[PET-OMAD-S (machine-learned potential)] LiZnGe in P63/mmc, #194: GH = 21.24 GPa, VRH Young's modulus = 56.83 GPa, C11 = 123.8 GPa, C12 = 55.24 GPa, C13 = 32.94 GPa, C33 = 68.55 GPa
[r2SCAN meta-GGA] SnTaSTe3 in P3m1, #156: near-Fermi-level density of states (DOS, window half-width ≈ 0.2 eV) = 0.740 states/eV per atom
[HSE06 hybrid DFT] Ga4Al2PSb5 in R3, #146, (10-10) plane strained biaxially by -3%: volume = 26 Å³ per atom
[EAM (force field)] Fe4Co3Ni in Pmmm: GH = 61.35 GPa, VRH Young's modulus = 164.5 GPa, VRH Poisson's ratio = 0.341, longitudinal wave velocity of the polycrystalline aggregate = 5.517 km/s, isotropic aggregate VS = 2.711 km/s, Debye temperature from elastic wave velocities = 402.6 K
[MACE-MPA-0 (machine-learned potential)] CoPd7Si2 in I4/mmm, #139: volume = 15 Å³ per atom
[r2SCAN meta-GGA] ScZnGa in P-62m, #189: near-Fermi-level density of states (DOS, window half-width ≈ 0.2 eV) = 0.566 states/eV per atom
[HSE06 hybrid DFT] YRu3AlSn in P6/mmm: calculated band-gap energy = 0.0 eV
[DFT (PBEsol)] PdRh3Ni4As2P2 in P1: volume = 12 Å³ per atom